Compound & Space group & System & Functional & Remark & Result \\
\hline
In-Ga-Zn oxide (amorphous, 3:1:1 metal atomic ratio) & - & In atom (bonded to 6 O; 3.82 Å from the defect) at an O vacancy holding one H (charge +1; as H on metal; the missing O was bonded to 3 In; nearest metals In at 2.1 Å, In at 2.1 Å, In at 2.1 Å, Ga at 3.5 Å and In at 3.8 Å) & r2SCAN & not checked against measurements; a learned potential made the glass; without the cell's charged background, about 0.2 eV higher per unit of positive charge; with the core hole its sign may differ & initial-state In 1s binding-energy shift (relative to its element's mean in the defect-free film) 0.41 eV; initial-state In 1s binding-energy shift (relative to the same atom without the defect) 0.43 eV \\
hydroxylated monoclinic ZrO$_2$($\bar{1}$11) (4.5 bridging OH per nm²) with adsorbed SiHCl$_3$ & - & molecular adsorbate, areal density 0.75 nm⁻² & rev-vdW-DF2//r²SCAN+rVV10 & not checked against measurements; at best metastable, as a reacted form is lower in r2SCAN+rVV10; a bond of the surface opens & adsorption energy (negative if bound) -1.79 eV \\
a bilayer of α-In2Se3-type Ga2S3 (fourfold side down) in AbBcA AbBcA stacking & - & sites lettered from the bottom, anions in capitals & r²SCAN+rVV10 & not checked against measurements & energy relative to AbBcA BcCaB stacking 69.76 meV per unit cell; interlayer spacing between the facing atomic planes 3.808 Å; electrostatic potential step (vacuum above minus below) -3167.9 mV \\
one iridium atom on free-standing monolayer 1H-WSe$_2$ with one tungsten vacancy & - & - & HSE06+rVV10 on r²SCAN+rVV10 geometries & not checked against measurements; leaving the opening costs more & barrier to pass through the sheet from its deepest site 5.11 eV \\
the reaction 3/2 RhSi(s) + Rh(CH2CHCH2)3(g) → 1/2 Rh5Si3(s) + 21/4 C(s) + 15/4 CH4(g) & - & - & r²SCAN+rVV10//rev-vdW-DF2 & this method missed its lab check, putting depositions too far uphill & electronic reaction energy -5.97 eV; reaction free energy with each gas at 1 bar (200 °C) -7.71 eV; reaction free energy with each gas at 1 bar (300 °C) -8.04 eV; reaction free energy with each gas at 1 bar (400 °C) -8.36 eV \\
Hf-doped SrTiO$_3$ perovskite (3 Hf replacing Ti per 8 f.u.) & - & one special quasirandom structure, stress-free, space group P1, pseudo-cubic axes ordered a ≤ b ≤ c & r²SCAN+rVV10 & not checked against measurements & lattice constant a 3.962 Å; lattice constant b 3.963 Å; lattice constant c 3.983 Å; volume per formula unit 62.54 Å³; mean bond angle at the anions that join octahedra 165.5 degrees; largest deviation of a cell angle from 90° 0.1 degrees \\
the gas-phase reaction Si(CH3)3(OCH(CH2N(CH3)2)(CH3)) → CH3CHCHN(CH3)CH3 + Si(CH3)3(OH) & - & - & optB88-vdW//PBE0-D3(BJ) & the same calculation in ωB97M-V missed its lab check on main-group barriers & activation enthalpy at 298 K (one step) 224.0 kJ/mol \\
dissociation of adsorbed CHCHCO into adsorbed CCHCO and H on Rh(111) & - & - & RPBE//rev-vdW-DF2 & not checked against measurements & reaction energy (each species adsorbed separately) 0.02 eV \\
the reaction Ti(NH3)I* → Ti(NH3)* + I* on N/Ti-terminated TiN(100) & - & - & RPBE//rev-vdW-DF2 & the top lies below the separated reactants or products & activation barrier from the adsorbed reactant 0.50 eV \\
hydroxyl-covered (0001) face of alpha-Al$_2$O$_3$ bearing 15.3 bridged OH groups per square nanometre & - & surface Al atom (bonded to 6 O; 1.2 Å below the surface's top heavy atom; one of 7 alike) & PBEsol ΔSCF on r²SCAN+rVV10 geometries & its calibration, in a metal, may not carry over & core-level Al 2p3/2 binding energy (from the vacuum level, calibrated to one measured line) 77.57 eV \\
zinc-blende SiGe & F-43m & Ga on Si's site next to a vacancy of Si, an ordered alloy, net spin 0 μB at charge +1 and 1 μB at charge 0 & HSE06 & the same atoms are lower as another defect; such energies were too low in their lab check & vertical emission energy if radiative (electron capture at charge +1) 0.86 eV; vertical photoionization energy (hole release from charge +1) 0.23 eV \\
amorphous SiCN:H dielectric whose H atomic fraction is 39% (represented by Si$_{36}$N$_{22}$C$_{28}$H$_{54}$) & - & reaction Si-C + HCl → Si-Cl + H-C of one molecule with one Si-C bond, at one 1.89 Å bond picked for a low transition state and for a low product, with the attacked Si bonded to 1 H, 1 N and 2 C, and the leaving C to 1 H and 3 Si at angles of 90°, 110° and 146° to the bond & r²SCAN+rVV10 & this method missed its lab check on reaction energies; the glass is a bond-switching model & free energy of reaction (each gas at 1 bar, 25 °C) -1.56 eV; free energy of reaction (each gas at 1 bar, 400 °C) -0.99 eV; free energy of reaction (each gas at 1 bar, 900 °C) -0.25 eV \\